formula	symmetry	case	functional	remark	result
MgO	Fm-3m	B on O's site	r²SCAN	-	Bader charge of the B atom (defect charge +5) 2.33 e; Bader charge of the B atom (defect charge +4) 1.65 e; Bader charge of the B atom (defect charge +3) 0.85 e; Bader charge of the B atom (defect charge 0) -1.67 e; Bader charge of the B atom (defect charge -1) -2.30 e; Bader charge of the B atom (defect charge -2) -2.90 e
reaction W(C6H6)* → W(cyclo[CCHCHCHCHCH])* + H* on Si-terminated tetragonal WSi2(112)	-	-	harmonic transition-state theory on optB88-vdW//rev-vdW-DF2	the same calculation in rev-vdW-DF2 missed its lab check on barriers	log10 of the forward rate constant in s⁻¹ (200 °C) -4.3; log10 of the forward rate constant in s⁻¹ (300 °C) -1.2; log10 of the forward rate constant in s⁻¹ (400 °C) 0.9; log10 of the backward rate constant in s⁻¹ (300 °C, per site at unit coverages) -4.1
3-hexyne adsorbed on bare Co(0001)	-	molecularly adsorbed at 0.68 per nm²	rev-vdW-DF2	the same calculation in r2SCAN+rVV10 missed its lab check	adsorption energy (negative if bound) -2.93 eV
dissociation of Mo(NH₂)(CO)* into Mo(CO)* and NH₂* on Mo/N-terminated β-Mo₂N(001)	-	-	rev-vdW-DF2	this method puts whole depositions too far uphill	reaction energy (each species adsorbed separately) 0.74 eV
SnNb3S6	P6322	r2SCAN structure	LAK + Boltzmann transport with a constant mean free path	not checked against measurements	transverse orbital magnetoresistance Δρ/ρ (averaged over three axes, with field times mean free path at 100 T nm) 0.77 %; transverse orbital magnetoresistance Δρ/ρ (averaged over three axes, with field times mean free path at 1000 T nm) 38 %; longitudinal orbital magnetoresistance Δρ/ρ (averaged over three axes, with field times mean free path at 100 T nm) 0.024 %; longitudinal orbital magnetoresistance Δρ/ρ (averaged over three axes, with field times mean free path at 1000 T nm) 0.28 %
V_O–H complex near the a-Al₂O₃/a-InGaZn₄O₇ interface	-	a-InGaZn₄O₇ side of interface 1, d = 1.0 Å	TASK	one site in one model; shallow levels aren't counted; the passivant doesn't stay bonded at the defect; includes a wider rearrangement of the stack; its depth differs with its charge	stable charge with the Fermi level at the VBM of amorphous InGaZn4O7 3 e; stable charge with the Fermi level at the CBM of amorphous InGaZn4O7 1 e
amorphous phase of GeS₂	-	reaction S-S + HF → S-F + H-S of one molecule with one S-S bond, averaged over 3 representative bonds	r2SCAN+rVV10	barely checked against measurements; a learned potential made the glass; probably about 0.2 eV too low, to judge by coupled cluster on molecules; many such bonds gave no path; at some sites a higher saddle may lie on the way	transition-state energy (relative to the free gas and the empty glass) 2.21 eV; activation barrier (from the molecule's lowest state beside the bond) 2.58 eV
freestanding HfO₂ membrane with (111) faces and 3 cation layers, derived from the polar oIII polymorph (Pca2_1)	-	polar along c, 4 O removed from each face per 45 Å² cell and 2 F added per O removed, polarity labels refer to the as-cut slab	r2SCAN+rVV10	not checked against measurements; the film left that phase as it relaxed, and what it became depends on the search	excess energy per surface area (mean of both faces, relative to the crystal and free HF and H2O at 0 K) -0.931 J/m²; energy relative to the bulk monoclinic (P21/c) phase and free HF and H2O at 0 K -390.5 meV per cation; energy change from the bare film (per O replaced by 2 F, taking up HF and giving off H2O, negative if favorable) -1.830 eV; vacuum level at the polarization's positive face minus that at its negative face 0.42 eV
elementary step Si₃H₈* → SiH₃SiH₂SiH₂* + H* at the Ni/Si-terminated (111) surface of NiSi	-	-	rev-vdW-DF2	-	Si-H distance in the transition state (breaking bond) 1.88 Å; magnitude of the transition state's imaginary frequency (rigid slab) 371 cm-1; net Bader charge on the adsorbate in the transition state -0.23 e; zero-point correction to the forward barrier -0.05 eV
PdBaSb₂	Cmcm	r2SCAN-optimized geometry with lattice parameters a < c < b	r2SCAN + Boltzmann transport with a constant mean free path	not checked against measurements; without dispersion, so weakly bound layers or chains may lie too far apart	transverse orbital magnetoresistance Δρ/ρ (averaged over three axes, with field times mean free path at 100 T nm) 3.4 %; transverse orbital magnetoresistance Δρ/ρ (averaged over three axes, with field times mean free path at 1000 T nm) 66 %; longitudinal orbital magnetoresistance Δρ/ρ (averaged over three axes, with field times mean free path at 100 T nm) 1.6 %; longitudinal orbital magnetoresistance Δρ/ρ (averaged over three axes, with field times mean free path at 1000 T nm) 23 %
aluminum antimonide (AlSb)	F4̄3m	Sn replacing Al, q = +1, without phonon-carrier scattering	PBEsol (partly with r2SCAN force constants) + T-matrix and Boltzmann transport	the same calculation in r2SCAN missed its lab check on dopants that give free carriers; the defect's scattering is probably a little low	threshold defect concentration (lowering the lattice thermal conductivity at 300 K by 10%) 1e+19 cm⁻³; threshold defect concentration (lowering the lattice thermal conductivity at 300 K by 50%) 1.7e+20 cm⁻³
sinoite (disilicon dinitride oxide)	-	Li replacing Si	r²SCAN	the spin is unsure	unpaired electrons (charge +3) 0.0; unpaired electrons (charge +1) 0.0; unpaired electrons (charge 0) 3; unpaired electrons (charge -1) 2; unpaired electrons (charge -2) 1; unpaired electrons (charge -3) 0.0
Si₂₈B₆P₄O₇₅ model of BPSG with three B and two P for every 14 Si	-	reaction B-O + HF → B-F + H-O of one molecule with one B-O bond, for one 1.36 Å bond taken as typical, with O (linking 1 B and 1 Si at 127°) displaced from the attacked B (3-fold coordinated by O)	PBE0-D3(BJ) on r2SCAN+rVV10 geometries	the glass is a bond-switching model; the attacked bond doesn't fully break	computed gap of the cell at Γ (at the transition state) 7.77 eV; computed gap of the cell at Γ (in the product) 7.76 eV
hcp-Ti(0001)/bcc-Mo(110) interface	-	the lowest in energy of 3 small samples, listed from the bottom up, matched at 14:15 surface cells, strained by up to 0.7%, close-packed rows parallel, with about 50% of the atoms exchanged at random between the two interfacial planes	LDA + Landauer transport	the same calculation in r2SCAN missed its lab check on sharp joins of pure metals; the mixing is imposed, and needn't be stable; may not be converged; its magnetic state is unsure	specific resistance of one spin channel alone (spin up) 4.26 fΩ m²; specific resistance of one spin channel alone (spin down) 4.26 fΩ m²
(100) LiF surface	-	ligand transfer F* + HCl → Cl* + HF, which hands Cl to a top Li atom (originally bonded to 5 F), 1.18 nm² surface cell	rev-vdW-DF2//r2SCAN+rVV10	r2SCAN+rVV10 missed its lab check on barriers; a lower path may exist	activation barrier (from the adsorbed state) 0.79 eV; transition-state energy (relative to the separated reactants) 0.51 eV; reverse barrier (from the adsorbed products) 0.52 eV
V_O defect in the interface region of a-HfO₂ on a-InGa₃Zn₂O₈	-	2.0 Å from interface 1 in a-HfO₂, coordinated by 3 Hf and 1 Zn	HSE	one site in one model; one charge is only metastable; a charge may be bound only by the small cell; this method missed its lab check	transition level above valence band of amorphous InGa3Zn2O8 (+1/0) 4.06 eV; transition level below conduction band of amorphous InGa3Zn2O8 (+1/0) -1.20 eV; transition level above valence band of amorphous HfO2 (+1/0) 3.51 eV; transition level below conduction band of amorphous HfO2 (+1/0) 2.04 eV